Task: estimate the r²SCAN-D4//ωB97X-D3(BJ) result for the homogeneous gas reaction in which HfCl$_4$ and BBr$_3$ swap ligands to yield HfBrCl$_3$ and BBr$_2$Cl (remark: not checked against measurements).
Answer: transition-state enthalpy at 298 K (relative to the separated reactants, singlet path, step 2 of 2) 5.7 kJ/mol

Task: estimate the HSE06 hybrid DFT result for the complex formed by Si-site Zr and a F interstitial defect in α-quartz SiO$_2$ (space group P3$_2$21, trigonal) (charge 0, spin 1/2, about C1 symmetry).
Answer: net spin on all the F atoms 0.22 electrons, net spin on all the O atoms 0.80 electrons, net spin on all the Si atoms -0.01 electrons and net spin on all the Zr atoms -0.01 electrons

Task: estimate the HSE06 on r²SCAN+rVV10 geometries result for polar Pca2₁ Hf$_{0.5}$Zr$_{0.5}$O$_2$ containing Sc on 12.5% of cation sites together with compensating O-site vacancies on 3.12% of O sites ((001) film at 0% biaxial strain, one quasi-random Hf14Zr14Sc4O62 cell, uniform polarization reversal with the polar and spacer layers swapping roles) (remark: not checked against measurements).
Answer: switching barrier 37.3 meV per formula unit

Task: estimate the PBE0-D3(BJ) on r²SCAN+rVV10 geometries result for the reaction Si-O + CH3OH → Si-OCH3 + H-O of one molecule with one Si-O bond in La$_2$Si$_2$O$_7$ glass (mean over 3 typical bonds) (remark: the same calculation in r2SCAN+rVV10 missed its lab check on reaction energies; a learned potential made the glass; the search is unsure in glasses with a metal).
Answer: reaction energy (from the free gas and the empty glass, negative if favourable) 1.15 eV

Q: What does r2SCAN meta-GGA give for Ga on Au's site in AuAl2 (space group Fm-3m) (rich limits set by the pure elements or spontaneous vacancies, ignoring other compounds) (remark: not checked against measurements)?
A: The solution energy (Au-rich, Ga from bulk Ga) is 1.30 eV and the solution energy (Al-rich, Ga from bulk Ga) is -0.15 eV.

Task: estimate the r²SCAN on r²SCAN+rVV10 geometries result for one CO molecule in As$_2$Se$_3$ glass (at one cell's bottleneck, centred 2.23 Å from the nearest atom of the undisturbed glass, closest contact C to Se 3.00 Å) (remark: not checked against measurements; a learned potential made the glass; a lower path may be missing).
Answer: barrier to permeation (highest point of the easiest path through the glass, relative to the free gas) 1.12 eV and barrier to diffusion (highest point of the easiest path through the glass, relative to the lowest site) 0.97 eV

Q: What does GGA-PBEsol give for Cu_3 cluster on the clean IrO$_2$(110) surface (unreacted with the surface) (remark: the same calculation in r2SCAN+rVV10 missed its lab check; may include a change of the surface itself; the thin slab distorts)?
A: The energy of the heaped or upright form less the flat-lying form is 0.70 eV.

Task: estimate the r²SCAN+rVV10 result for a freestanding Hf$_{0.5}$Zr$_{0.5}$O$_2$ membrane with (111) faces and 6 cation layers, derived from the polar oIII polymorph (Pca2_1) (polar axis c, Hf and Zr in alternate planes, with 1 × (OH⁻ added on the positive face and H⁺ added on the negative face), doped with 1 Ti for Hf per 45 Å² cell, dopants in the outermost cation layer at the polarization's negative face) (remark: not checked against measurements).
Answer: mean change on doping in the bond vectors of cation layer 1 (counted from the polarization's positive face) 0.00 Å, mean change on doping in the bond vectors of cation layer 2 (counted from the polarization's positive face) 0.00 Å, mean change on doping in the bond vectors of cation layer 3 (counted from the polarization's positive face) 0.00 Å, mean change on doping in the bond vectors of cation layer 4 (counted from the polarization's positive face) 0.00 Å, mean change on doping in the bond vectors of cation layer 5 (counted from the polarization's positive face) 0.02 Å and mean change on doping in the bond vectors of cation layer 6 (counted from the polarization's positive face) 0.10 Å

Task: estimate the r²SCAN + T-matrix result for B-site Na in cubic BN (charge +1, 3 unpaired electrons) (remark: not checked against measurements; the defect's scattering is probably a little low; a charged defect's resonance can depend on the cell's size; leaves out scattering by the defect's spin or reorientation).
Answer: lowest resonant phonon-scattering frequency (sharp or broad, from the scattering phase shifts) 5.2 THz

Q: What does harmonic transition-state theory on rev-vdW-DF2 give for the elementary step HI_ad → H_ad + I_ad on the Mo(110) surface in the presence of 1.7 coadsorbed C$_6$H$_6$ per nm² (1.75 nm² cell) (remark: this method missed its lab check on clean surfaces' barriers)?
A: The log10 of the forward rate constant in s⁻¹ (200 °C) is 12.9, the log10 of the forward rate constant in s⁻¹ (300 °C) is 12.9, the log10 of the forward rate constant in s⁻¹ (400 °C) is 12.9 and the log10 of the backward rate constant in s⁻¹ (300 °C, per site at unit coverages) is -8.3.

Task: estimate the HSE06-D3(BJ) on r²SCAN+rVV10 geometries result for one Cl guest atom on free-standing monolayer h-BN containing a four-atom pore (one N site and its three neighbours) whose 6 rim atoms each bear one H (remark: r2SCAN+rVV10 missed the one such barrier measured; partly strain, at r2SCAN+rVV10's lattice constant).
Answer: energy relative to the free atom (at the transition state for passing through) 0.69 eV, energy relative to ½ Cl2 (at the transition state for passing through) 2.00 eV and energy relative to an adatom on the pristine sheet (at the transition state for passing through) 1.19 eV

Task: estimate the r²SCAN+rVV10 result for a single Ag adatom at a triangular-microfacet step edge (B step) on the (111) face of Al (remark: this method missed its lab check on barriers).
Answer: hopping barrier on the upper terrace 0.066 eV, hopping barrier along the step's foot 0.469 eV, barrier for descending the step by a hop, from its upper edge 0.216 eV, Ehrlich-Schwoebel barrier by a hop (descent saddle less terrace saddle) 0.133 eV, barrier for descending the step by exchange, from its upper edge 0.085 eV and Ehrlich-Schwoebel barrier by exchange (descent saddle less terrace saddle) 0.001 eV

Task: estimate the BEEF-vdW on rescaled rev-vdW-DF2 geometries result for Ru(10-11) with one Ru atom 4.4 Å below the surface replaced by Sn (remark: the same calculation in rev-vdW-DF2 missed its lab check on pure metals).
Answer: substitution energy (Sn taken from solid α-Sn, Ru returned to solid Ru) 0.68 eV

Q: What does RPBE//r²SCAN+rVV10 give for the ligand transfer F* + HBr → Br* + HF, which hands Br to a top Zr atom (originally bonded to 6 F) on β-ZrF4(100) (1.54 nm² cell) (remark: not checked against measurements)?
A: The energy of the most strongly bound state found (relative to the separated reactants) is 0.27 eV and the reaction energy (from the most strongly bound state found to the separated products) is 0.16 eV.

Q: What does GGA-PBEsol give for an α-In2Se3-type monolayer of Al2SeTe2 (Se-Al-Te-Al-Te from the bottom) (the polar form is the one with its fourfold metal below, in a form with sixfold metals and the middle anion centred (AbCaB), on the polar form's lattice) (remark: not checked against measurements; rough, as the gap is nearly or fully closed; the gap closes away from the polar form, so it's sensitive to the k-mesh)?
A: The energy relative to the polar form is 56.07 meV per 5-atom cell.

Q: What does DD-PBE0 on HSE06 geometries give for Ti-site Mo in rutile (TiO$_2$) (charge 0, spin 1, about C2h symmetry, nucleus: Mo with 6 O at 1.97 to 2.05 Å, part of the defect and with the most spin) (remark: not checked against measurements)?
A: The quadrupole coupling eQVzz/h of ⁹⁵Mo is 3.71 MHz.

Task: estimate the LC-ωPBE-D3(BJ)/SMD//B3LYP-D4 with no outer waters result for the aqueous equilibrium [Mo(H2O)6]³⁺ + C3H2O4²⁻ ⇌ [Mo(C3H2O4)(H2O)4]⁺ + 2 H2O (ligand, in any protonation state: malonate) (remark: the same calculation in ωB97M-V/SMD missed its lab check; the method's mean absolute error on like measurements is 10.4 log units).
Answer: log10 of the binding constant at 25 °C 24.3

Q: What does HSE06 hybrid DFT give for near-interface O_C in SiO$_2$/4H-SiC (polar faces) (6.2 Å into the 4H-SiC from interface 2, the C face, (000-1), of 4H-SiC against SiO2, at a site bonded to 4 Si) (remark: one site in one model)?
A: The net spin moment (charge state +1) is 1 μB, the length of the O atom's shortest bond, to Si (charge state +1) is 1.815 Å, the intrinsic atomic orbital (IAO) charge of the O atom (charge state +1) is -0.79 e and the largest Hirshfeld spin of one atom, on Si (charge state +1) is 0.38 μB.

Task: estimate the RPBE//r²SCAN+rVV10 result for the reaction O(surface) + H2S(g) → S(surface) + H2O(g) on rearranged form of bare monoclinic ZrO2(001), after replacing 5.6 O per nm² by S (1.07 nm² cell) (remark: not checked against measurements; a rebuilt layer, which a real surface needn't reach).
Answer: mean reaction energy (from zero up to this coverage) 0.14 eV and mean reaction energy (from 2.8 per nm² up to this coverage) 0.33 eV

Q: What does rev-vdW-DF2//r²SCAN+rVV10 give for the etch step *Al + *OH + HF(g) → *Al-F + H2O(g) (HF turning OH into H2O) on a-Al$_2$O$_3$, surface OH number density = 7.2 per nm² (1.11 nm² cell) (remark: not checked against measurements; a barrierless path may exist; a better way to the gas may need less; one patch of a glass that a learned potential made; other bonds change too; the surface is metastable, as it has a lower form)?
A: The overall barrier (largest rise from any state to a later one, desorption included) is 1.09 eV.

Q: What does G0W0@ωB97X-D3(BJ)//ωB97X-D3(BJ) give for gaseous TiF2Cl (name: chlorodifluorotitanium) (remark: not checked against measurements)?
A: The binding energy of occupied level 1 (counted from the highest, with levels of like energy grouped) is 9.8 eV, the binding energy of occupied level 2 (counted from the highest, with levels of like energy grouped) is 12.4 eV, the binding energy of occupied level 3 (counted from the highest, with levels of like energy grouped) is 13.3 eV, the binding energy of occupied level 4 (counted from the highest, with levels of like energy grouped) is 13.4 eV, the binding energy of occupied level 5 (counted from the highest, with levels of like energy grouped) is 15.3 eV and the binding energy of occupied level 6 (counted from the highest, with levels of like energy grouped) is 15.7 eV.

Q: What does PBEsol at r²SCAN's lattice give for the complex formed by O-site F and Hf-site Si in HfZrO$_4$ (hafnium zirconium oxide) (space group Pc, monoclinic) (polar orthorhombic phase, Hf and Zr in alternate (001) planes, charge +1, at a 3-fold site of O, C1 symmetry, local vibrational mode: the highest of 3) (remark: its lab check passed, but had no case like this)?
A: The harmonic wavenumber is 950 cm-1.

Q: What does harmonic transition-state theory on RPBE//rev-vdW-DF2 give for SiHI$_3$* → SiHI$_2$* + I* on Co/Si-terminated CoSi$_2$(110) (remark: an earlier saddle may be higher; it probably has a faster way to split; no saddle, and the path may rise further)?
A: The log10 of the backward rate constant in s⁻¹ (300 °C, per site at unit coverages) is -0.4 and the log10 of the reaction probability per collision from the gas (300 °C) is -9.4.

Task: estimate the HSE06 hybrid DFT result for interstitial C in ferroelectric LiTaO3 (space group R3c) (remark: a lower state may be missing; the host's gap is unsure; this method missed its lab check).
Answer: transition level above valence band (+4/0) 4.00 eV and transition level below conduction band (+4/0) 1.42 eV